aqueous conversion of [Zn(C3H4N2)2(H2O)4]²⁺ (octahedral, singlet, ligand bound by 2 ring N, protonated at ring N ×2) to [Zn(C3H4N2)2(H2O)3]²⁺ (trigonal bipyramidal, singlet, ligand bound by 2 ring N, protonated at ring N ×2), balanced by liquid water; ligand, in any protonation state: imidazole / ωB97M-V/SMD//B3LYP-D4 with 12 explicit outer waters and a learned potential's vibrations (remark: not checked against measurements; unsure by about 10 kJ/mol) / ΔG⦵ at 25 °C 14.0 kJ mol⁻¹
aqueous conversion of [Mg(HO2)(OH)(H2O)3] (trigonal bipyramidal, singlet, ligand bound by 1 O, protonated at O) to [Mg(HO2)(OH)(H2O)2] (trigonal bipyramidal, singlet, ligand bound by 1 O and 1 OH, protonated at coordinated O), balanced by liquid water; ligand, in any protonation state: peroxide / PBE0-D3(BJ)/SMD//B3LYP-D4 with no outer waters (remark: not checked against measurements) / ΔG⦵ at 25 °C 1.2 kJ mol⁻¹